First-principles data

| Compound | Symmetry | Functional | Unit-cell parameter a [Å] | b-axis length [Å] | c [Å] |
|---|---|---|---|---|---|
| WTi5C6 | P-1, triclinic | LDA | 3.017 | 6.043 | 6.735 |